Calculated properties

compound, symmetry, functional, result
Ca₂WO₅ (calcium tungsten oxide), "C2, monoclinic", r2SCAN shifted to the HSE06 gap, RI (long-wavelength limit) 1.89; clamped-ion dielectric permittivity ε(∞) 3.58; RI at 589 nm 1.93; optical birefringence (λ → ∞) 0.103; birefringence at 589 nm 0.116; Abbe number (νd) 32
Na2WCl6, P21/c, r2SCAN+U+rVV10 shifted to the HSE06 gap, RI (long-wavelength limit) 1.94; clamped-ion dielectric permittivity ε(∞) 3.75; RI at 589 nm 2.02; optical birefringence (λ → ∞) 0.077; birefringence at 589 nm 0.119; direct absorption edge (α = 1 μm⁻¹) 1.83 eV
BaBeTh₂N₄ (barium beryllium thorium nitride), "Cmcm, orthorhombic", r2SCAN shifted to the HSE06 gap + spin-orbit coupling, RI (long-wavelength limit) 2.53; clamped-ion dielectric permittivity ε(∞) 6.40; RI at 589 nm 2.72; optical birefringence (λ → ∞) 0.065; birefringence at 589 nm 0.150; direct absorption edge (α = 1 μm⁻¹) 2.36 eV
Tl5USe5, C2/m, r2SCAN+rVV10 shifted to the HSE06 gap, RI (long-wavelength limit) 3.08; clamped-ion dielectric permittivity ε(∞) 9.49; RI at 589 nm 3.55; optical birefringence (λ → ∞) 0.197; birefringence at 589 nm 0.533; direct absorption edge (α = 1 μm⁻¹) 1.63 eV
Tl₂ThBr₄Cl₂, "C2/m, monoclinic", r2SCAN shifted to the HSE06 gap + spin-orbit coupling, RI (long-wavelength limit) 2.01; clamped-ion dielectric permittivity ε(∞) 4.04; RI at 589 nm 2.08; optical birefringence (λ → ∞) 0.048; birefringence at 589 nm 0.053; Abbe number (νd) 20
TlVO₂F₂, "P2₁/m, monoclinic", r2SCAN shifted to the HSE06 gap, RI (long-wavelength limit) 2.05; clamped-ion dielectric permittivity ε(∞) 4.21; RI at 589 nm 2.15; optical birefringence (λ → ∞) 0.366; birefringence at 589 nm 0.474; Abbe number (νd) 13
CsZn4As3, P4/mmm, r2SCAN shifted to the HSE06 gap, RI (long-wavelength limit) 3.16; clamped-ion dielectric permittivity ε(∞) 9.98; RI at 589 nm 3.71; optical birefringence (λ → ∞) 0.147; birefringence at 589 nm 0.260; direct absorption edge (α = 1 μm⁻¹) 1.77 eV
Rb₄Mg₂PbSn intermetallic, "Amm2, orthorhombic", r2SCAN shifted to the HSE06 gap, RI (long-wavelength limit) 3.41; clamped-ion dielectric permittivity ε(∞) 11.6; RI at 589 nm 2.98; optical birefringence (λ → ∞) 0.644; birefringence at 589 nm 1.756; direct absorption edge (α = 1 μm⁻¹) 0.73 eV